Simulation summary

Au7Ag2 (P-31m), neutral Au vacancy (next to 2 Ag and 10 Au), simulation box of 27 atoms | N12 (remark: doubtful) | density of states within about 0.4 eV of the Fermi energy 0.330 states/eV per atom
FeAl5 (Pmma) | DFT (LDA) | density of states within about 0.4 eV of the Fermi energy 0.369 states/eV per atom
TiNiCu4Al2 (Pmmm) | optB86b-vdW | density of states within about 0.4 eV of the Fermi energy 0.588 states/eV per atom
A15 V3Pd (Pm-3n), Ir substitutional on vanadium, substitution level 1/24 | DFT-HSE06 | density of states within about 0.4 eV of the Fermi energy 0.795 states/eV per atom
CaHf2Ir2 (I4/mmm), Zr substitutional on Hf, substitution level 1/10 | DFT (LDA) | density of states within about 0.4 eV of the Fermi energy 0.609 states/eV per atom
Ni3InSn2 (P6/mmm) | optB86b-vdW | density of states within about 0.4 eV of the Fermi energy 0.439 states/eV per atom
Mg6Rh2Pt (P-3m1) | DFT-HSE06 | density of states within about 0.4 eV of the Fermi energy 0.234 states/eV per atom
rock-salt ZrN (Fm-3m), Cr substituting for Zr, 3.7% Cr | DFT-PBEsol | density of states within about 0.4 eV of the Fermi energy 0.332 states/eV per atom | spin polarization near EF 3.59 % | total spin magnetic moment of the cell 2.168 μ_B | largest on-site spin moment 2.118 μ_B
Mg2ZrPt3 (P4/mmm), neutral Zr-on-Pt antisite (next to 8 Mg and 4 Pt), 24-atom cell | DFT-HSE06 | density of states within about 0.4 eV of the Fermi energy 0.433 states/eV per atom
Rh3NiB2 (C2/m) | DFT-HSE06 | density of states within about 0.4 eV of the Fermi energy 0.412 states/eV per atom
Zr2Nb2WC5 (Cm), Ti substituting for Zr (site 2 of 2), 1 in 6 | DFT-HSE06 | density of states within about 0.4 eV of the Fermi energy 0.243 states/eV per atom
Ir2CoNiAl4 (P4/mmm) | DFT-r2SCAN | density of states within about 0.4 eV of the Fermi energy 0.295 states/eV per atom | spin polarization near EF 20.60 % | largest on-site spin moment 1.061 μ_B
YCuAs2 (C2/m) | DFT-r2SCAN | density of states within about 0.4 eV of the Fermi energy 0.190 states/eV per atom
ZrPtSe2Te2 (P3m1), neutral Se vacancy (site 3 of 4), simulation box of 36 atoms | optB88-vdW | density of states within about 0.4 eV of the Fermi energy 0.411 states/eV per atom
CsCl-type ruthenium monosilicide, vanadium substitutional on Ru, substitution level 1/16 | HSE03 | density of states within about 0.4 eV of the Fermi energy 0.267 states/eV per atom
Zr3HfTi2Ge2P (Amm2) | mBEEF | density of states within about 0.4 eV of the Fermi energy 0.441 states/eV per atom | mixing enthalpy with respect to P-62m Zr3Ti3Ge2P and P-62m Zr3Hf3Ge2P 7.202 meV per atom
Au4Ga3Sn3 (P3m1), neutral Sn vacancy (site 3 of 3), 40-atom cell | r2SCAN+SOC | density of states within about 0.4 eV of the Fermi energy 0.338 states/eV per atom
HfIr5Al4 (P4/mmm), Ru substitutional on Ir (13-fold site), substitution level 1/20 | DFT-r2SCAN | density of states within about 0.4 eV of the Fermi energy 0.195 states/eV per atom
Ti5CN4 (I4/mmm), neutral Ti vacancy (next to 4 C and 2 N), simulation box of 50 atoms | TASK | density of states within about 0.4 eV of the Fermi energy 0.323 states/eV per atom
HfSnS3Te (P3m1), Sb substitutional on S (site 2 of 3), substitution level 1/12 | BEEF-vdW (remark: doubtful) | density of states within about 0.4 eV of the Fermi energy 0.351 states/eV per atom
Li2MgIr (P-43m), Ca substitutional on Mg (next to 4 Ir, 4 Li and 6 Mg), substitution level 1/8 | DFT-PBEsol | density of states within about 0.4 eV of the Fermi energy 0.337 states/eV per atom
Sc3Te2S2 (P-1), P substituting for S, 1 in 10 | DFT-r2SCAN | density of states within about 0.4 eV of the Fermi energy 0.284 states/eV per atom
Y2HfRh2 (P4/mbm), neutral Rh vacancy, simulation box of 30 atoms | DFT-r2SCAN | density of states within about 0.4 eV of the Fermi energy 0.758 states/eV per atom
ZrNb3N4 (P-6m2), P substitutional on N (next to 6 Nb), substitution level 1/16 | DFT-r2SCAN | density of states within about 0.4 eV of the Fermi energy 0.280 states/eV per atom